Simulation summary

[r2SCAN+rVV10] 6R-TaSe2 (R3m), Pb substituting for Ta (site 2 of 2), 1 in 8: substitutional energy = 3.79 eV
[MACE-MPA-0 (machine-learned potential)] MnPd3Al4 (P4/mmm), Re substituting for Mn, 1 in 4: substitutional energy = 0.18 eV
[rMS-RPBEl] Ru2MoZr3Si3 (Cm), Hf substitutional on Zr (site 1 of 2), 1 in every 9 substituted (remark: doubtful: it includes the strain energy of another functional's geometry): substitutional energy = 0.05 eV
[vdW-DF3-opt2] Ga4NP2As (Cm), Si substituting for N, 1 in 4 (remark: doubtful: it includes the strain energy of another functional's geometry): substitutional energy = 0.97 eV
[r2SCAN+rVV10] LuLiC2O6 (R-3), Pb substitutional on Lu, 1 in every 4 substituted: substitutional energy = 7.73 eV
[PET-OMat-S (machine-learned potential)] In6Pd4Sr (I-42m), Ag substitutional on Pd, 1 in every 12 substituted: substitutional energy = 1.02 eV
[PET-OMat-S (machine-learned potential)] NiPd2Co (Cmmm), Pt substitutional on Ni, 1 in every 8 substituted: substitutional energy = -0.13 eV
[r2SCAN+rVV10] AlZn4Au5 (P4/mmm), Ni substitutional on Zn (next to 1 Al, 8 Au and 5 Zn), 1 in every 16 substituted: substitutional energy = 0.21 eV
[PBEsol] HfCoNiGa (F-43m), Hg substituting for Ga, 1 in 8: substitutional energy = 1.24 eV
[PBEsol] ThFr2At6 (Fm-3m), Se substitutional on At, 1 in every 24 substituted: substitutional energy = 1.61 eV
[MACE-MPA-0 (machine-learned potential)] Ga3In2NiY3 (P31m), Al substitutional on Ga, 1 in every 9 substituted: substitutional energy = 0.03 eV
[r²SCAN] FeMn2Sr3O9 (P3m1), Rb substitutional on Sr (site 2 of 3), 1 in every 9 substituted: substitutional energy = 5.32 eV
[LDA] Zn6SeTe5 (Cm), Hg substitutional on Zn (site 3 of 6), 1 in every 18 substituted (remark: doubtful: it includes the strain energy of another functional's geometry): substitutional energy = 0.69 eV
[PET-OMat-S (machine-learned potential)] Al3Ga3ScN7 (Cm), P substitutional on N (site 3 of 7), 1 in every 21 substituted: substitutional energy = 2.89 eV
[HSE06] Ti4Hf4C5 (R3m), Cl substitutional on C (site 3 of 3), 1 in every 10 substituted: substitutional energy = 0.74 eV
[LDA] cubic Zr3N4, F substitutional on N, 1 in every 16 substituted (remark: doubtful: it includes the strain energy of another functional's geometry): substitutional energy = -0.75 eV
[PBEsol] AlGaInSb3 (P2), Si substitutional on In, 1 in every 4 substituted (remark: doubtful): substitutional energy = 1.01 eV
[HSE06] Ge2N2O (Cm), Ta substituting for Ge, 1 in 12 (remark: doubtful: it includes the strain energy of another functional's geometry): substitutional energy = -0.66 eV
[mBEEF] wolframite-type MoMgO4, Pb substitutional on Mg, 1 in every 4 substituted (remark: doubtful: it includes the strain energy of another functional's geometry): substitutional energy = 4.77 eV
[HSE06] GaPtSc (P31m), Hg substitutional on Ga, 1 in every 9 substituted: substitutional energy = 1.08 eV
[PET-OMat-S (machine-learned potential)] Ga2In2N3As (R3m), Mg substitutional on In (4-fold site), 1 in every 8 substituted: substitutional energy = -1.61 eV
[r²SCAN] Zn2NiSc3 (C2/m), Pd substitutional on Ni, 1 in every 4 substituted: substitutional energy = -0.92 eV
[MACE-MPA-0 (machine-learned potential)] Ni4Ti3Si4 (C2/m), Hf substitutional on Ti (6-fold site), 1 in every 9 substituted: substitutional energy = -0.54 eV
[BEEF-vdW] B1 InSe, Ru substitutional on In, 1 in every 16 substituted (remark: doubtful): substitutional energy = 0.81 eV
[PBEsol] CaCr2HfO6 (R3), Ni substituting for Cr (site 1 of 2), 1 in 8: substitutional energy = 2.97 eV
[PBEsol] CsHIF7 (P-1), Tl substitutional on Cs, 1 in every 4 substituted: substitutional energy = 2.65 eV
[GAM] In5CuS4Se4 (P-42m), P substitutional on Se, 1 in every 8 substituted (remark: doubtful: it includes the strain energy of another functional's geometry): substitutional energy = 1.63 eV
[r²SCAN] Ni4Pt3Co2Fe3 (Pmm2), Ga substitutional on Ni (next to 4 Fe, 2 Ni and 6 Pt), 1 in every 16 substituted: substitutional energy = -0.41 eV
[HSE06+D3(BJ)] h-GaTe, Bi substitutional on Ga, 1 in every 16 substituted: substitutional energy = 1.76 eV
[r2SCAN+D3(BJ)-ATM] zinc-blende InAs, Zr substitutional on In, 1 in every 27 substituted (remark: doubtful): substitutional energy = 0.08 eV
[r2SCAN+rVV10] ZrPbO3 (Imma), Y substitutional on Zr, 1 in every 6 substituted: substitutional energy = 2.46 eV
[MACE-MPA-0+D3(BJ) (machine-learned potential)] 4H-SnS2, Cu substitutional on Sn, 1 in every 8 substituted: substitutional energy = 2.70 eV